Simulation summary

Within optB88-vdW//r2SCAN+rVV10, the reaction AlCl3 → AlCl2* + Cl* at a full inhibitor layer of butanethiol (bound by BuSH → C4H9* + S* + ½ H2; 2.7 per nm²) on clean (110) facet of W (surface cell area 1.48 nm²) (remark: not checked against measurements; the inhibitors move aside, over an unknown barrier) is found to have a ΔE_rxn (separated reactants → adsorbed products) of -1.92 eV.
the reaction CCHCHCHCC* → CCCHCHCC* + H* on Mo(111) was studied in optB88-vdW//rev-vdW-DF2 (remark: not checked against measurements), where its reaction energy for separately adsorbed reactants and products equals -0.40 eV.
Within rev-vdW-DF2, splitting of adsorbed CO into adsorbed carbon and adsorbed O on Si-terminated TaSi2(10-12) (remark: not checked against measurements; the surface itself rearranges) is found to have a reaction energy for separately adsorbed reactants and products of -0.95 eV.
The etch step NF3(g) → F (on 1 Si) + NF2 (on 1 Si) (NF3 breaking its N-F bond) on clean silicon (100) surface with buckled Si-Si dimers and p(2×2) periodicity (1.18 nm² supercell) was studied in rev-vdW-DF2//r2SCAN+rVV10 (remark: not checked against measurements; its electronic state is in doubt), where its minimum ΔE_rxn over the sites sampled (separated reactants → product) equals -4.36 eV.
CHOH* dissociation to CH* + OH* on Si-terminated TiSi2 (C54) (111) was studied in RPBE//rev-vdW-DF2 (remark: not checked against measurements), where its reaction energy for separately adsorbed reactants and products equals -1.47 eV.
the bond scission of adsorbed CH2CHC(O)CHCHCHC that gives CH2CHC(O)CHCCHC* and H* on nickel (111) was studied in rev-vdW-DF2 (remark: not checked against measurements; close to its periodic image, so may depend on the cell's size), where its reaction energy for separately adsorbed reactants and products equals 0.18 eV.
Within RPBE//rev-vdW-DF2, the reaction Rh(EtCp)(chd)* → Rh(chd)* + (EtCp)* on Rh(111) (chd: 1,3-cyclohexadiene) (remark: this method puts whole depositions too far uphill) is found to have a reaction energy for separately adsorbed reactants and products of -1.63 eV.
The reaction Ge (second layer) + Si (top layer) → Ge (top layer) + Si (second layer) (direct exchange between the top two layers; the two bonded atoms swap places directly, with no adatom or vacancy to help) on Cl-terminated Si(001)-(2×1) under +3.0% in-plane strain (2.51 nm² supercell) was studied in RPBE//r2SCAN+rVV10 (remark: not checked against measurements), where its energy of reaction equals 0.29 eV.
The reaction [C4H11O3Si]* + Mo(CO)6 → [C4H11O3Si]Mo(CO)5* + CO at a full inhibitor layer of butyltrihydroxysilane (bound by Si(nBu)(OH)3 + NH2* → SiC4H11O3* + NH3; 3.4 per nm²), less one molecule per cell, on a-Si3N4 slab terminated by NH2 (4.3 nm⁻²) and NH (4.3 nm⁻²) (surface cell area 1.16 nm²) was studied in ωB97M-V//r2SCAN+rVV10 (remark: not checked against measurements; its edge-sharing tetrahedra may be unusually reactive; one patch of a glass that a learned potential made; the reference layer relaxed to a lower form; the separated products may be too high; the slab has a lower form), where its net reaction energy with reactants and products at infinite separation equals 0.18 eV.
The reaction O-H* + Hf(MeCp)2Me2 → O-Hf(MeCp)Me2* + MeCpH (Hf(MeCp)2Me2 = dimethylbis(methylcyclopentadienyl)hafnium) on amorphous SiO2 with 4.1 OH per nm² (1.45 nm² cell) was studied in r2SCAN+rVV10 (remark: not checked against measurements; one patch of a glass that a learned potential made; the slab has a lower form), where its ΔE_rxn (separated reactants → adsorbed products) equals -1.06 eV, its net reaction energy with reactants and products at infinite separation equals -0.26 eV and its gaseous product desorption energy equals 0.79 eV.
Within RPBE//rev-vdW-DF2, the decomposition of chemisorbed or physisorbed CH2CC to surface-bound CHCC and H on Al/Sc-terminated Al3Sc(111) (remark: not checked against measurements) is found to have a reaction energy for separately adsorbed reactants and products of -0.22 eV.
breakdown of Al(CH3)Cl already adsorbed on copper (111) into AlCl* and CH3* was studied in rev-vdW-DF2 (remark: this method puts whole depositions too far uphill), where its reaction energy for separately adsorbed reactants and products equals 0.50 eV.
The reaction ZnEt2 → C4H9Zn* + H* (by C-H scission, with the H going to the surface's N; ZnEt2 = diethylzinc) on clean TiN(100) (surface cell area 1.16 nm²) was studied in rev-vdW-DF2//r2SCAN+rVV10 (remark: not checked against measurements; the product is barely a minimum), where its ΔE_rxn (separated reactants → adsorbed products) equals 0.43 eV.
Within PBE0-D3(BJ) on r2SCAN+rVV10 geometries, the reaction Si-N + H2O → Si-OH + H-N of one molecule with one Si-N bond in amorphous Si4O5N2 (lowest found in a search over such bonds) (remark: the same calculation in r2SCAN+rVV10 missed its lab check on reaction energies; a learned potential made the glass) is found to have an energy change on reaction, starting from the free gas and the gas-free glass (negative when favoured) of -2.58 eV.
Within optB88-vdW//r2SCAN+rVV10, the reaction [C4H12NSi]* + Ru(tmm)(CO)3 → [C4H12NSi]Ru(tmm)(CO)2* + CO (Ru(tmm)(CO)3 = tricarbonyl(trimethylenemethane)ruthenium) at a full inhibitor layer of bis(dimethylamino)dimethylsilane (bound by SiMe2(NMe2)2 + H* → SiC4H12N* + C2H7N; 2.0 per nm²) on amorphous TiO2 with 4.1 OH per nm² (1.46 nm² cell) (remark: not checked against measurements; one patch of a glass that a learned potential made) is found to have a ΔE_rxn (separated reactants → adsorbed products) of 0.29 eV and a net reaction energy with reactants and products at infinite separation of 0.54 eV.
the reaction PO* → O* + P* on Ni/Si-terminated NiSi(111) was studied in rev-vdW-DF2 (remark: not checked against measurements), where its reaction energy for separately adsorbed reactants and products equals -0.76 eV.
The etch step *AuBr + *Br → AuBr2(g) (the Au is an adatom, and takes Br from the terrace) on Au(111) whose terrace holds 0.9 Br atoms per nm² (1.16 nm² supercell) was studied in r2SCAN+rVV10 (remark: not checked against measurements; the open-shell product is less sure), where its reaction energy to the separated products equals 2.79 eV and its energy change on desorption of the gaseous product equals 3.06 eV.
The reaction O-H* + SiMe2(tBu)(NMe2) → O-SiMe2(tBu)* + HNMe2 (SiMe2(tBu)(NMe2) = (tert-butyl)(dimethylamino)dimethylsilane) on amorphous HfO2 with 6.7×10¹⁴ OH/cm² (surface cell area 1.19 nm²) was studied in r2SCAN+rVV10 (remark: not checked against measurements; one patch of a glass that a learned potential made), where its ΔE_rxn (separated reactants → adsorbed products) equals -1.39 eV, its net reaction energy with reactants and products at infinite separation equals -1.01 eV and its gaseous product desorption energy equals 0.38 eV.
Within r2SCAN+rVV10//rev-vdW-DF2, cleavage of Ti(CH2)Cl3* into TiCl3* and CH2* on γ-TiAl(110) terminated by Al (remark: this method puts whole depositions too far uphill; the energy of spin polarization is rev-vdW-DF2's; the slab's lower magnetic state isn't used) is found to have a reaction energy for separately adsorbed reactants and products of -0.26 eV.
Within RPBE//rev-vdW-DF2, the bond scission of adsorbed BHCl2 that gives BHCl* and Cl* on cobalt (0001) (remark: not checked against measurements) is found to have a reaction energy for separately adsorbed reactants and products of -0.61 eV.
Within r2SCAN+rVV10, the reaction [C11H19O2]* + MoO2Cl2 → Cl* + [C11H19O2]MoO2Cl* at a full inhibitor layer of 2,2,6,6-tetramethyl-3,5-heptanedione (enol) (bound by Hthd + OH* → C11H19O2* + H2O; 1.8 per nm²), less one molecule per cell, on amorphous Al2O3 with 7.2×10¹⁴ OH/cm² (surface cell area 1.11 nm²) (remark: not checked against measurements; in the adsorbed product the ligand only bridges to the surface; one patch of a glass that a learned potential made; the slab has a lower form) is found to have a ΔE_rxn (separated reactants → adsorbed products) of -1.02 eV.
the reaction Al(C2H5)3* → Al(C2H5)2* + C2H5* on Al/Ni-terminated NiAl(110) was studied in RPBE//rev-vdW-DF2 (remark: this method puts whole depositions too far uphill), where its reaction energy for separately adsorbed reactants and products equals -0.32 eV.
the reaction dmpd* → CH3C(CH)CHC(CH2)CH3* + H* on Ru(0001) (dmpd: 2,4-dimethylpentadienyl) was studied in rev-vdW-DF2 (remark: not checked against measurements), where its reaction energy for separately adsorbed reactants and products equals -0.44 eV.
Within rev-vdW-DF2//r2SCAN+rVV10, the reaction GeH3* → GeH2* + H* (decomposition of an adsorbed fragment; the group's H moves to a surface Si atom that is three or more bonds from its site, and its Ge atom bonds to a surface Si atom that is two bonds from its site) at the two atoms of one dimer (Si-GeH3 and Si-H) on otherwise clean Si(001)-(2×1) with one subsurface C atom directly below the reaction site (2.36 nm² supercell) (remark: not checked against measurements; other bonds change too) is found to have an energy of reaction of -1.44 eV.
Within RPBE//rev-vdW-DF2, the reaction SiF* → F* + Si* on Si-terminated tetragonal MoSi2(112) (remark: not checked against measurements; the surface itself rearranges) is found to have a reaction energy for separately adsorbed reactants and products of -0.65 eV.
Within rev-vdW-DF2, the reaction Ru(acac)* → Ru* + acac* on Ru/Si-terminated CsCl-type RuSi(110) (acac: acetylacetonate) (remark: this method puts whole depositions too far uphill) is found to have a reaction energy for separately adsorbed reactants and products of 0.72 eV.
Within optB88-vdW//rev-vdW-DF2, the reaction CH3C(O)CC(CH)O* → CH2C(O)CC(CH)O* + H* on Ir(211) (remark: not checked against measurements) is found to have a reaction energy for separately adsorbed reactants and products of -0.41 eV.
the reaction Co(iPr-amd)* + H* → Co* + HiPr-amd* on Si-terminated CoSi2(111) (HiPr-amd: N,N'-diisopropylacetamidine, iPr-amd: N,N'-diisopropylacetamidinate) was studied in rev-vdW-DF2 (remark: this method puts whole depositions too far uphill), where its reaction energy for separately adsorbed reactants and products equals 0.57 eV.
The reaction O-H* + Hf(OiPr)4 → O-Hf(OiPr)3* + iPrOH (Hf(OiPr)4 = tetraisopropoxohafnium) on amorphous WO3 with an OH density of 4.1 nm⁻², as a model of native W oxide (surface cell area 1.46 nm²) was studied in ωB97M-V//r2SCAN+rVV10 (remark: not checked against measurements; one patch of a glass that a learned potential made; other bonds change too), where its ΔE_rxn (separated reactants → adsorbed products) equals -2.94 eV, its net reaction energy with reactants and products at infinite separation equals -1.58 eV and its gaseous product desorption energy equals 1.36 eV.
The reaction O-H* + SiMe3(NMe2) → O-SiMe3* + HNMe2 (SiMe3(NMe2) = (dimethylamino)trimethylsilane) on GaN(0001), with OH on three in four of the top Ga atoms and H2O on the rest (1.05 nm² cell) was studied in ωB97M-V//r2SCAN+rVV10 (remark: not checked against measurements; the polar slab has an unscreened field; the slab has a lower form), where its ΔE_rxn (separated reactants → adsorbed products) equals -0.97 eV, its net reaction energy with reactants and products at infinite separation equals -0.63 eV and its gaseous product desorption energy equals 0.34 eV.
the NO(a) → N(a) + O(a) dissociation step on the Al/Ir-terminated IrAl(110) facet was studied in r2SCAN+rVV10//rev-vdW-DF2 (remark: not checked against measurements), where its reaction energy for separately adsorbed reactants and products equals -1.84 eV.
Within r2SCAN on r2SCAN+rVV10 geometries, the reaction Y-O + HF → Y-F + H-O of one molecule with one Y-O bond in amorphous Y2O3 (at one 2.32 Å bond picked for a low transition state, with the attacked Y bonded to 6 O, and the leaving O to 3 Y at angles of 96° and 131° to the bond) (remark: the same calculation in r2SCAN+rVV10 missed its lab check on reaction energies; a learned potential made the glass; other bonds change too; the search is unsure in glasses with a metal; the molecule falls apart with no barrier) is found to have an energy change on reaction, starting from the free gas and the gas-free glass (negative when favoured) of -1.96 eV.